{"compound": "C14 YMg2", "method": "r²SCAN", "bulk elastic modulus [GPa]": 45}
{"compound": "Mg2SnO4", "space_group": "Imma", "method": "r2SCAN+rVV10", "bulk elastic modulus [GPa]": 147}
{"compound": "BiGa7Se20", "space_group": "Cm", "method": "rev-vdW-DF2", "calculated bandgap energy [eV]": 1.08}
{"compound": "K11In6Bi9", "space_group": "P-1", "method": "r2SCAN+rVV10", "ρ_calc [g/cc]": 5.31, "energy relative to competing phases [meV atom⁻¹]": -23, "cohesive energy [eV atom⁻¹]": 2.36}
{"compound": "ordered GeSe0.25S0.75", "space_group": "P-1", "system": "Bi substitutional on Se (Bi_Se)", "method": "the study of a defect (r2SCAN+rVV10, against HSE06's band edges)", "defect formation energy for a midgap Fermi level, minimized over the allowed atomic chemical potentials [eV]": 1.77}
{"compound": "NiAs-type TiSe(10-10) slab", "method": "r²SCAN", "meta-GGA (r2SCAN) adsorption energy for *H [eV]": -0.49, "meta-GGA (r2SCAN) adsorption energy for *S [eV]": -2.13, "r²SCAN adsorption energy difference ΔE_H* − ΔE_S* [eV]": 1.64}
{"compound": "ordered Zr0.5Ti1.5Ge", "space_group": "I4mm", "method": "r²SCAN", "ρ_calc [g/cc]": 6.05, "energy relative to competing phases [meV atom⁻¹]": 33, "cohesive energy [eV atom⁻¹]": 5.29, "DOS at E_F [per eV per atom]": 0.55}
{"compound": "BaBiO2Cl", "space_group": "Cmcm", "system": "(010) surface", "method": "r2SCAN+rVV10", "surface energy [J/m2]": 0.45}
{"compound": "Zr6GaTe2", "space_group": "P-62m", "method": "r²SCAN", "elongation of the equilibrium crystal shape": 1.24, "ECS flatness": 1, "Wulff area fraction of the main facet family [%]": 48, "⟨γ⟩_Wulff [J/m2]": 1.321, "5 nm particle formation energy [eV atom⁻¹]": -0.462, "Wulff shape sphericity Ψ": 0.95}
{"compound": "WRu3Si2(1 1 0) slab", "space_group": "P4/mmm", "method": "PET-MAD, on structures that it relaxed and DFT didn't", "remark": "on (110), with the saddle 0.32 eV below the gas", "H2 dissociation barrier starting from the gas-phase molecule, with energies and relaxed structures from a machine-learned interatomic potential [eV]": 0.00}
{"compound": "Er3As2Te", "space_group": "P-3m1", "method": "r2SCAN+rVV10", "ρ_calc [g/cc]": 8.68, "energy relative to competing phases [meV atom⁻¹]": 3, "DOS at E_F [per eV per atom]": 0.21}
{"compound": "SrPt6B4", "space_group": "P-3m1", "method": "r²SCAN", "calculated bandgap energy [eV]": 0.00}